Calculated properties

At the HSE06 level, monoclinic nitrogen(IV) oxide (P2_1/c) shows a theoretical electronic band gap of 4.3 eV.